Simulation summary

Crystal	Space group	Method	Result
Rb2NpF7	C2/c	r2SCAN meta-GGA	electron DOS mass mde 14 mₑ; electron effective density of states (Nc) at 300 K 1.3e+21 cm⁻³; ΔE to next CB (same spin) 0.00 eV; energy distance to the bottom of the conduction band of opposite spin 1.00 eV; hole density-of-states effective mass 16 mₑ; effective density of states at the valence band edge at 300 K 1.6e+21 cm⁻³
Co3O2F4	C2/m	r2SCAN+U	Co–O nearest-neighbor distance 1.73 angstrom; Co–F nearest-neighbor distance 1.96 angstrom
ScPd4Ag3	I4/mmm	r2SCAN meta-GGA	Pd–Ag nearest-neighbor distance 2.77 angstrom; Sc–Pd nearest-neighbor distance 2.77 angstrom
Rb2Sb4S7	P-1	r2SCAN+rVV10	C24 -5.0 GPa; C25 1.3 GPa; C26 5.2 GPa; C34 -3.0 GPa; C35 2.0 GPa; C36 -3.5 GPa
Cu(O2)F	Pmn21	r2SCAN meta-GGA	B/G ratio 3.03; P-wave velocity VP 5.39 km/s; transverse sound velocity 2.58 km/s; Debye velocity 2.90 km/s; TD 397 K; minimal lattice thermal conductivity (k_min) 1.2 W m-1 K-1
Na3PbIn3Br8	R-3m	r2SCAN shifted to the HSE06 gap + spin-orbit coupling	RI (long-wavelength limit) 2.06; ε∞ 4.23; n at 589 nm 2.16; zero-frequency electronic birefringence Δn(0) 0.044; optical birefringence at 589 nm 0.046; Abbe number 13
CsCo2PdCl8	R-3	r2SCAN+U+rVV10	conduction-band effective mass 9.90 mₑ
Cs2SCl4	I4/mmm	r2SCAN+rVV10	formation energy relative to the convex hull 79 meV/atom; atomisation energy per atom 2.85 eV per atom; ρ 2.92 g cm⁻³
BaPaBr6	C2/m	r2SCAN+rVV10	effective density of states at the valence band edge at 300 K 2.4e+21 cm⁻³; splitting between the top valence band and the next same-spin band 2.13 eV; magnitude of the VBM offset between spin channels 2.15 eV
Mn2Si	I4/mmm	r2SCAN meta-GGA	reflectance at 450 nm 54 %; reflectance at 550 nm 51 %; reflectance at 633 nm 55 %; reflectance at 650 nm 56 %
TbNiGa	Pnma	r2SCAN meta-GGA	electric field gradient Vzz at Ni 4.51 ×10²¹ V/m²; quadrupole asymmetry parameter for nickel 0.38; unsigned quadrupole coupling constant (QCC) of Ni 17.7 MHz; maximum nickel nuclear quadrupole resonance (NQR) frequency 9.05 MHz; electric field gradient Vzz at Ga 5.19 ×10²¹ V/m²; quadrupole asymmetry parameter for gallium 0.07
Cu2HgSnSe3S	Cm	r2SCAN meta-GGA	mean atoms-in-molecules (AIM) charge on Cu 0.46 e; mean atoms-in-molecules (AIM) charge on Hg 0.44 e; mean atoms-in-molecules (AIM) charge on Sn 1.27 e; mean atoms-in-molecules (AIM) charge on Se -0.62 e; mean atoms-in-molecules (AIM) charge on S -0.79 e
Au3In2Sn	Immm	r2SCAN meta-GGA	spectral width of the hyperbolic regime 0.00 eV; avg. Im ε_inter for λ from 800 to 2500 nm 39
full-Heusler Ru2TiAl	-	r2SCAN meta-GGA	absorptive part of the interband relative permittivity at 0.5 eV 38; absorptive part of the interband relative permittivity at 0.75 eV 6.4; absorptive part of the interband relative permittivity at 1 eV 20; absorptive part of the interband relative permittivity at 1.25 eV 11; absorptive part of the interband relative permittivity at 1.5 eV 5.2; absorptive part of the interband relative permittivity at 2 eV 18
C20H20CuF6N4P	I-4	r2SCAN+rVV10	V/N 9.7 Å³/atom
K2NaCu2Br6	C2/m	r2SCAN+U+rVV10	occupation n_3p per K atom 6.0; occupied K 3p band centre relative to EF -12.87 eV; occupation n_3d per Cu atom 9.7; occupied Cu 3d band centre relative to EF -2.68 eV; occupation n_4p per Br atom 5.6; occupied Br 4p band centre relative to EF -2.15 eV
Ca4NiCu	C2/c	r2SCAN meta-GGA	net magnetization 0.00 μB/atom
Mg2(OH)3Cl	Pnma	r2SCAN meta-GGA	splitting of the top two valence bands 0.00 eV
Sn3AsTeSe	P21/m	r2SCAN+rVV10	Fermi-level DOS projected onto Se 4p orbitals (per eV per Se atom) 0.22
CaAgAu2Zn2	P-3m1	r2SCAN meta-GGA	real relative permittivity (n² − k²) at 633 nm -8.1; imaginary dielectric function ε2(633 nm) 11
Au2SeBr3	P-1	r2SCAN+rVV10	elastic shear modulus 9.1 GPa; elastic modulus (E) 23.8 GPa; negative ratio of transverse to axial strain 0.31; ρ 6.98 g cm⁻³; bulk modulus (K) 18.5 GPa; AU 3.4
C16H16O14U	P-1	r2SCAN+rVV10	electron DOS mass mde 40 mₑ; electron effective density of states (Nc) at 300 K 6.3e+21 cm⁻³; E_CB2 − E_CB1 0.03 eV; hole eff. mass 2.4 mₑ; hole density-of-states effective mass 3.2 mₑ; effective density of states at the valence band edge at 300 K 1.4e+20 cm⁻³
Zr2VSi2	P4/mbm	r2SCAN meta-GGA	C11 245 GPa; C12 98.7 GPa; C13 96.0 GPa; C33 230 GPa; C44 137 GPa; C66 99.3 GPa
kappa-Hf9Mo4Fe	-	r2SCAN meta-GGA	net magnetization 0.047 T; spin polarization P at the Fermi energy -9 %